DFT results

Q: What does PBEsol give for the (001) surface plane of orthorhombic Cu5Zn6 intermetallic (space group Immm, No. 71) (11.3-Å-thick slab)?
A: The surface energy γ is 1.36 J m⁻².

Q: What does r2SCAN give for the (11-20) surface of MgZn3Se3Te (space group P3m1) (6.2 Å film)?
A: The surface energy γ is 0.37 J m⁻².

Task: estimate the HSE06 result for the (100) surface of CaPdCuGa2 (space group I-4m2) (8.5 Å film) (remark: doubtful: it includes the strain energy of another functional's geometry).
Answer: surface energy γ 0.98 J m⁻²

Q: What does PBEsol give for the (001) surface plane of orthorhombic calcium vanadium nitride Ca3VN3 (space group Cmcm, No. 63) (7.5-Å-thick slab)?
A: The surface energy γ is 0.93 J m⁻².

Q: What does optB88-vdW give for the (100) surface plane of monoclinic Hf2CoSn intermetallic (space group P21/m, No. 11) (5.4-Å-thick slab) (remark: doubtful: it includes the strain energy of another functional's geometry)?
A: The surface energy γ is 1.44 J m⁻².

Q: What does HSE06 give for the (111) surface plane of cubic tungsten(IV) oxide (space group Fm-3m, No. 225) (14.1-Å-thick slab) (remark: doubtful: it includes the strain energy of another functional's geometry)?
A: The surface energy γ is 0.88 J m⁻².

Task: estimate the PBEsol result for the (11-20) surface of Ba2AuP (space group R3m) (11.4 Å film).
Answer: surface energy γ 0.40 J m⁻²

Task: estimate the MACE-MPA-0 (machine-learned potential) result for the (0001) surface plane of trigonal cobalt gallium germanide Co2GaGe2 (space group P-3m1, No. 164) (9.4-Å-thick slab).
Answer: surface energy γ 0.98 J m⁻²

Task: estimate the r2SCAN result for the (100) surface plane of orthorhombic ScNbPt2Sn2 intermetallic (space group Pmn21, No. 31) (6.6-Å-thick slab).
Answer: surface energy γ 1.81 J m⁻²

Q: What does PET-OMat-S (machine-learned potential) give for the (110) surface plane of tetragonal ordered CoGe0.2Si0.8 (space group P4/m, No. 83) (13.6-Å-thick slab)?
A: The surface energy γ is 0.97 J m⁻².

Q: What does r2SCAN give for the (010) surface plane of monoclinic ordered NaCl0.8Br0.2 (space group C2/m, No. 12) (6.0-Å-thick slab)?
A: The surface energy γ is 0.39 J m⁻².

Task: estimate the HISS result for the (110) surface plane of orthorhombic lanthanum indium germanide La2InGe (space group Amm2, No. 38) (9.4-Å-thick slab) (remark: doubtful: it includes the strain energy of another functional's geometry).
Answer: surface energy γ 0.85 J m⁻²

Q: What does MS0 give for the (110) surface of BaCu4P2 (space group C2/m) (3.8 Å film) (remark: doubtful: it includes the strain energy of another functional's geometry)?
A: The surface energy γ is 0.87 J m⁻².

Q: What does MACE-MPA-0 (machine-learned potential) give for the (110) surface plane of cubic cesium tantalum bromide Cs2TaBr6 (space group Fm-3m, No. 225) (15.1-Å-thick slab)?
A: The surface energy γ is 0.08 J m⁻².

Q: What does HISS give for the (10-10) surface plane of rhombohedral SrIrRh2Ga4 intermetallic (space group R-3m, No. 166) (6.1-Å-thick slab) (remark: doubtful: it includes the strain energy of another functional's geometry)?
A: The surface energy γ is 1.52 J m⁻².

Task: estimate the r²SCAN+SOC result for the (11-20) surface plane of rhombohedral cesium platinum fluoride CsPtF6 (space group R-3m, No. 166) (12.0-Å-thick slab) (remark: doubtful: it includes the strain energy of another functional's geometry).
Answer: surface energy γ 0.10 J m⁻²

Q: What does optB88-vdW give for the (100) surface plane of monoclinic ordered InP0.6As0.4 (space group C2, No. 5) (4.7-Å-thick slab) (remark: doubtful: it includes the strain energy of another functional's geometry)?
A: The surface energy γ is 0.91 J m⁻².

Q: What does PBEsol+D3(BJ) give for the (100) surface plane of orthorhombic bismuth indium selenide BiInSe3 (space group Pnma, No. 62) (9.8-Å-thick slab) (remark: doubtful: it includes the strain energy of another functional's geometry)?
A: The surface energy γ is 0.78 J m⁻².

Q: What does optB86b-vdW give for the (010) surface plane of monoclinic scandium sesquisulfide (space group C2/c, No. 15) (21.7-Å-thick slab) (remark: doubtful: it includes the strain energy of another functional's geometry)?
A: The surface energy γ is 0.67 J m⁻².

Q: What does LDA give for the (010) surface plane of orthorhombic BC3K2N3 (space group Fdd2, No. 43) (10.0-Å-thick slab) (remark: doubtful: it includes the strain energy of another functional's geometry)?
A: The surface energy γ is 0.26 J m⁻².

Task: estimate the PET-OMat-S (machine-learned potential) result for the (100) surface plane of tetragonal nickel(II) antimonate (space group P42/mnm, No. 136) (9.3-Å-thick slab).
Answer: surface energy γ 1.20 J m⁻²

Task: estimate the PET-MAD-S 1.6 (machine-learned potential) result for the (010) surface plane of orthorhombic AgSSrTe2Y (space group Cmcm, No. 63) (7.1-Å-thick slab).
Answer: surface energy γ 0.56 J m⁻²

Q: What does HSE06 give for the (11-20) surface plane of rhombohedral AuCu5Sn6 intermetallic (space group R-3, No. 148) (10.8-Å-thick slab) (remark: doubtful: it includes the strain energy of another functional's geometry)?
A: The surface energy γ is 0.80 J m⁻².

Task: estimate the SevenNet-l3i5+D3(BJ) (machine-learned potential) result for the (001) surface of BaTeO4 (space group P21/c) (6.8 Å film).
Answer: surface energy γ 0.56 J m⁻²

Task: estimate the PBEsol result for the (110) surface plane of tetragonal Ti2NbCo intermetallic (space group P4/mmm, No. 123) (4.2-Å-thick slab).
Answer: surface energy γ 2.10 J m⁻²

Q: What does HSE12s give for the (100) surface plane of monoclinic Pt5Cu intermetallic (space group C2/m, No. 12) (11.6-Å-thick slab) (remark: doubtful: it includes the strain energy of another functional's geometry)?
A: The surface energy γ is 1.91 J m⁻².

Q: What does PBEsol+D3 give for the (110) surface of Al2GeTe (space group I-42d) (14.8 Å film) (remark: doubtful: it includes the strain energy of another functional's geometry)?
A: The surface energy γ is 0.79 J m⁻².

Task: estimate the PBEsol result for the (110) surface plane of tetragonal hafnium germanate (space group I41/amd, No. 141) (11.8-Å-thick slab).
Answer: surface energy γ 1.22 J m⁻²

Q: What does optB88-vdW give for the (001) surface plane of tetragonal lanthanum iridium germanide LaIr4Ge6 (space group I-42m, No. 121) (4.5-Å-thick slab) (remark: doubtful: it includes the strain energy of another functional's geometry)?
A: The surface energy γ is 1.26 J m⁻².

Task: estimate the vdW-DF3-opt2 result for the (100) surface plane of tetragonal silver copper indium sulfide AgCuIn2S4 (space group I-42m, No. 121) (5.6-Å-thick slab) (remark: doubtful: it includes the strain energy of another functional's geometry).
Answer: surface energy γ 0.67 J m⁻²

Task: estimate the PET-OMat-S (machine-learned potential) result for the (11-20) surface plane of rhombohedral Ni3Cu intermetallic (space group R-3m, No. 166) (7.4-Å-thick slab).
Answer: surface energy γ 2.28 J m⁻²

Q: What does PBEsol give for the (11-20) surface plane of rhombohedral magnesium lanthanum vanadium oxide MgLa2VO6 (space group R-3, No. 148) (8.3-Å-thick slab)?
A: The surface energy γ is 1.10 J m⁻².